When triclinic SrB4O6F2 (space group P-1) is calculated with r2SCAN shifted to the HSE06 gap, the direct optical absorption onset E_onset at 1 μm⁻¹ is 8.44 eV, the computed optical absorption onset relative to Eg is 0.67 eV, the direct optical absorption onset E_onset at 10 μm⁻¹ is 9.19 eV, the α_direct at λ = 589 nm is 0.00 per μm and the ideal solar cell efficiency for a 0.5 μm thick absorber with direct absorption only is 0.0 %. We ran r2SCAN+rVV10 shifted to the HSE06 gap on triclinic C6H18MgN4O12S2 (space group P-1) and found that its direct optical absorption onset E_onset at 1 μm⁻¹ is 6.23 eV, its computed optical absorption onset relative to Eg is 0.06 eV, its direct optical absorption onset E_onset at 10 μm⁻¹ is 6.47 eV, its α_direct at λ = 589 nm is 0.00 per μm and its ideal solar cell efficiency for a 0.5 μm thick absorber with direct absorption only is 0.0 %. We ran r2SCAN+rVV10 shifted to the HSE06 gap on monoclinic La2(C4O4)(SO4)2·4H2O (space group P2_1/c) and found that its direct optical absorption onset E_onset at 1 μm⁻¹ is 4.55 eV, its computed optical absorption onset relative to Eg is 0.09 eV, its direct optical absorption onset E_onset at 10 μm⁻¹ is 4.97 eV, its α_direct at λ = 589 nm is 0.00 per μm and its ideal solar cell efficiency for a 0.5 μm thick absorber with direct absorption only is 0.0 %. When orthorhombic C2H9GeNO (space group Pnma) is calculated with r2SCAN+rVV10 shifted to the HSE06 gap, the direct optical absorption onset E_onset at 1 μm⁻¹ is 5.40 eV, the computed optical absorption onset relative to Eg is 0.47 eV, the direct optical absorption onset E_onset at 10 μm⁻¹ is 6.39 eV, the α_direct at λ = 589 nm is 0.00 per μm and the ideal solar cell efficiency for a 0.5 μm thick absorber with direct absorption only is 0.0 %. We ran r2SCAN+rVV10 shifted to the HSE06 gap on triclinic C15H12AgN3O3S (space group P-1) and found that its direct optical absorption onset E_onset at 1 μm⁻¹ is 3.42 eV, its computed optical absorption onset relative to Eg is 0.04 eV, its direct optical absorption onset E_onset at 10 μm⁻¹ is 3.55 eV, its α_direct at λ = 589 nm is 0.00 per μm and its ideal solar cell efficiency for a 0.5 μm thick absorber with direct absorption only is 1.1 %. When monoclinic Pb4TiO6 (space group Cc) is calculated with r2SCAN shifted to the HSE06 gap, the direct optical absorption onset E_onset at 1 μm⁻¹ is 3.40 eV, the computed optical absorption onset relative to Eg is 0.09 eV, the direct optical absorption onset E_onset at 10 μm⁻¹ is 3.75 eV, the α_direct at λ = 589 nm is 0.00 per μm and the ideal solar cell efficiency for a 0.5 μm thick absorber with direct absorption only is 1.5 %. We ran r2SCAN shifted to the HSE06 gap on orthorhombic Y2Si(PO4)2(P2O7) (space group P2_12_12) and found that its direct optical absorption onset E_onset at 1 μm⁻¹ is 8.36 eV, its computed optical absorption onset relative to Eg is 0.80 eV, its direct optical absorption onset E_onset at 10 μm⁻¹ is 8.53 eV, its α_direct at λ = 589 nm is 0.00 per μm and its ideal solar cell efficiency for a 0.5 μm thick absorber with direct absorption only is 0.0 %. We ran r2SCAN shifted to the HSE06 gap on beta-stannous fluoride (space group P2_12_12_1) and found that its direct optical absorption onset E_onset at 1 μm⁻¹ is 4.91 eV, its computed optical absorption onset relative to Eg is 0.70 eV, its direct optical absorption onset E_onset at 10 μm⁻¹ is 4.94 eV, its α_direct at λ = 589 nm is 0.00 per μm and its ideal solar cell efficiency for a 0.5 μm thick absorber with direct absorption only is 0.0 %. We ran r2SCAN+rVV10 shifted to the HSE06 gap on monoclinic dimethylammonium trichlorocuprate (space group C2/c) and found that its direct optical absorption onset E_onset at 1 μm⁻¹ is 3.01 eV, its computed optical absorption onset relative to Eg is 0.13 eV, its direct optical absorption onset E_onset at 10 μm⁻¹ is 3.13 eV, its α_direct at λ = 589 nm is 0.00 per μm and its ideal solar cell efficiency for a 0.5 μm thick absorber with direct absorption only is 4.6 %. We ran r2SCAN+rVV10 shifted to the HSE06 gap on RbCaNbS4 (space group P21/m) and found that its direct optical absorption onset E_onset at 1 μm⁻¹ is 3.30 eV, its computed optical absorption onset relative to Eg is 0.34 eV, its direct optical absorption onset E_onset at 10 μm⁻¹ is 3.43 eV, its α_direct at λ = 589 nm is 0.00 per μm and its ideal solar cell efficiency for a 0.5 μm thick absorber with direct absorption only is 2.3 %. When monoclinic Cs2GeO2S (space group C2/m) is calculated with r2SCAN+rVV10 shifted to the HSE06 gap, the direct optical absorption onset E_onset at 1 μm⁻¹ is 4.76 eV, the computed optical absorption onset relative to Eg is 0.39 eV, the direct optical absorption onset E_onset at 10 μm⁻¹ is 5.50 eV, the α_direct at λ = 589 nm is 0.00 per μm and the ideal solar cell efficiency for a 0.5 μm thick absorber with direct absorption only is 0.0 %. When C8H10O3 (space group P-1) is calculated with r2SCAN+rVV10 shifted to the HSE06 gap, the direct optical absorption onset E_onset at 1 μm⁻¹ is 4.50 eV, the computed optical absorption onset relative to Eg is 0.10 eV, the direct optical absorption onset E_onset at 10 μm⁻¹ is 4.61 eV, the α_direct at λ = 589 nm is 0.00 per μm and the ideal solar cell efficiency for a 0.5 μm thick absorber with direct absorption only is 0.0 %. We ran r2SCAN shifted to the HSE06 gap on LaY3V4O16 (space group C222) and found that its direct optical absorption onset E_onset at 1 μm⁻¹ is 4.83 eV, its computed optical absorption onset relative to Eg is 0.32 eV, its direct optical absorption onset E_onset at 10 μm⁻¹ is 5.22 eV, its α_direct at λ = 589 nm is 0.00 per μm and its ideal solar cell efficiency for a 0.5 μm thick absorber with direct absorption only is 0.0 %. We ran r2SCAN+U shifted to the HSE06 gap on BiMnO(PO4) (space group P-1) and found that its direct optical absorption onset E_onset at 1 μm⁻¹ is 4.24 eV, its computed optical absorption onset relative to Eg is 0.15 eV, its direct optical absorption onset E_onset at 10 μm⁻¹ is 5.35 eV, its α_direct at λ = 589 nm is 0.00 per μm and its ideal solar cell efficiency for a 0.5 μm thick absorber with direct absorption only is 0.0 %. We ran r2SCAN+rVV10 shifted to the HSE06 gap on triclinic C9H10Br2N2O3 (space group P-1) and found that its direct optical absorption onset E_onset at 1 μm⁻¹ is 4.22 eV, its computed optical absorption onset relative to Eg is 0.01 eV, its direct optical absorption onset E_onset at 10 μm⁻¹ is 4.26 eV, its α_direct at λ = 589 nm is 0.00 per μm and its ideal solar cell efficiency for a 0.5 μm thick absorber with direct absorption only is 0.0 %. We ran r2SCAN+rVV10 shifted to the HSE06 gap on KNaTl2I4 (space group P2/m) and found that its direct optical absorption onset E_onset at 1 μm⁻¹ is 3.86 eV, its computed optical absorption onset relative to Eg is 0.35 eV, its direct optical absorption onset E_onset at 10 μm⁻¹ is 4.47 eV, its α_direct at λ = 589 nm is 0.00 per μm and its ideal solar cell efficiency for a 0.5 μm thick absorber with direct absorption only is 0.5 %.